Calculations on LaAu2In2 in P4/nmm with r2SCAN yield a density of 10.5 g/cm³.

With r²SCAN+SOC, we obtain for FeRh7 in Fm-3m a magnetic anisotropy constant of -0.59 MJ/m³ and a magnetic anisotropy energy of -0.40 meV per magnetic atom.

With r²SCAN+U shifted to the HSE06 gap, we obtain for LiCoPdF6 in P42nm a computed onset above band gap of 0.02 eV, an onset of direct absorption at 10 per μm of 2.35 eV, a direct absorption at 589 nm of 1.7 per μm and an efficiency of an ideal solar cell 0.5 μm thick by direct absorption of 28.1 %.

Calculations on CaEu2Cu2O6 in C2/c with r²SCAN+U yield a site moments (Eu) of 6.02 μB and a site moments (Cu) of 0.61 μB.

Calculations on Sr3LaAl8 in P3m1 with r2SCAN yield an electrons per atom (filled shells, La 5d) of 2.5, a band centre from the Fermi level (filled shells, La 5d) of -1.92 eV, an electrons per atom (filled shells, La 4f) of 0.2, a band centre from the Fermi level (filled shells, La 4f) of -1.23 eV, an electrons per atom (filled shells, Al 3p) of 2.4 and a band centre from the Fermi level (filled shells, Al 3p) of -2.56 eV.

Calculations on K3OBr in Pm-3m with r²SCAN+rVV10 yield an elastic constant (C11) of 55.8 GPa, an elastic constant (C12) of 8.5 GPa and an elastic constant (C44) of 11.2 GPa.

Calculations on Sr3CeFe2O9 in P-3m1 with HSE06 yield a computed band gap of 0.0 eV.

Calculations on C18H18N2 in P-1 with r²SCAN+rVV10 yield an electrons per atom (filled shells, C 2p) of 2.9, a band centre from the valence band top (filled shells, C 2p) of -4.80 eV, an electrons per atom (filled shells, H 1s) of 0.7, a band centre from the valence band top (filled shells, H 1s) of -5.69 eV, an electrons per atom (filled shells, N 2p) of 3.6 and a band centre from the valence band top (filled shells, N 2p) of -4.42 eV.

Calculations on KCeCl5 in C2/c with r²SCAN+rVV10 yield a bulk modulus of 11 GPa.

Calculations on PrGeSi in Imma with r2SCAN yield a mean Bader charge (Pr) of 1.48 e, a mean Bader charge (Ge) of -0.77 e and a mean Bader charge (Si) of -0.71 e.

Calculations on Y2TaPt3Si4 in P-4m2 with r2SCAN yield a volume of 18 Å³ per atom.

With r2SCAN, we obtain for RbNH2SO3 in Pbca an electron mass (along a) of 0.51 m_e, an electron mass (along b) of 0.51 m_e and an electron mass (along c) of 0.52 m_e.

Calculations on La2CrIr3As4 in P-4m2 with r2SCAN yield a field gradient Vzz (La) of -1.34 ×10²¹ V/m², a field gradient's asymmetry (La) of 0.91, a quadrupole coupling size (La) of 6.66 MHz, a highest NQR line (La) of 1.30 MHz, a field gradient Vzz (Cr) of -2.47 ×10²¹ V/m² and a field gradient's asymmetry (Cr) of 0.00.

Calculations on Ba3LaNp2O9 in Cm with r²SCAN shifted to the HSE06 gap yield an onset of direct absorption at 1 per μm of 2.79 eV, a computed onset above band gap of 0.03 eV, an onset of direct absorption at 10 per μm of 2.90 eV, a direct absorption at 589 nm of 0.00 per μm and an efficiency of an ideal solar cell 0.5 μm thick by direct absorption of 5.5 %.

Calculations on La6BiAs2S3 in C2/m with r²SCAN+rVV10 yield a bulk modulus of 74 GPa.

Calculations on LaMgCuSi2 in I-4m2 with r2SCAN yield an interband ε2 (0.5 eV) of 27, an interband ε2 (0.75 eV) of 19, an interband ε2 (1 eV) of 23, an interband ε2 (1.25 eV) of 19, an interband ε2 (1.5 eV) of 19 and an interband ε2 (2 eV) of 18.